crystal & space group & system & theory & remark & result \\
\hline
LiAl2S3I & Cm & - & mTASK & doubtful & direction-averaged hole mass mh (harmonic mean) 0.788 mₑ \\
CSi3 & R3m & - & PET-OMAD-S (machine-learned potential) & - & atomic volume 14.5 Å³ per atom \\
La2InGaO6 & R-3 & - & r²SCAN & doubtful: the cell and its end members may not have kept one structure & ΔE_mix vs. R-3c LaGaO3 and R-3c LaInO3 11.49 meV per atom \\
Au2Al2SeS3 & Cm & - & PBEsol & - & bulk elastic modulus 33 GPa \\
LuCu4In & F-43m & - & SevenNet-0 (machine-learned potential) & without LO-TO splitting & ω_max(Γ) 268 cm-1 \\
HgZn3Se4 & P-43m & - & LDA & - & calculated Eg 0.42 eV \\
NaLiGa2Te4 & I-4 & - & r2SCAN+D3(BJ) & - & direction-averaged hole mass mh (harmonic mean) 0.434 mₑ \\
BaSrAg & I4mm & - & r²SCAN & doubtful & average band velocity magnitude at EF 3.721 10⁵ m/s \\
SrZrCu2Zn2 & P-3m1 & keeping the SrZrPt2Zn2 lattice & LDA & - & N(E) within ~0.2 eV of EF 0.654 states/eV per atom \\
ScSeCl & Pmmn & - & SevenNet-l3i5+D3(BJ) (machine-learned potential) & - & bulk elastic modulus 35 GPa \\
CsMgAgTe2 & I-4m2 & - & r²SCAN & - & direction-averaged hole mass mh (harmonic mean) 0.531 mₑ \\
In2GaP3 & I-4m2 & -0.75% biaxial strain in the (001) plane & mBEEF & - & atomic volume 23.7 Å³ per atom \\